Cd4HgS4Te [Imm2], +2% biaxial strain in the (001) plane, other dimensions held by PET-OMat-S (machine-learned potential) => strain-induced change in total energy 6.898 meV/atom, average in-plane stress (tensile positive) 1.881 GPa
WPt2 [Immm], +2% biaxial strain in the (001) plane by EAM (force field) => strain-induced change in total energy 9.035 meV/atom, average in-plane stress (tensile positive) 4.344 GPa